First-principles data

The reaction Al* + F* + Htfac(g) → Al(tfac)* + HF(g) (tfac = trifluoroacetylacetonate) at a top Al atom (originally bonded to 6 F) on alpha-AlF3 (01-12), 6-fold coordinated site (1.92 nm² cell) was studied in rev-vdW-DF2//r2SCAN+rVV10 (remark: not checked against measurements), where its reaction energy of the ligand's uptake equals -1.11 eV.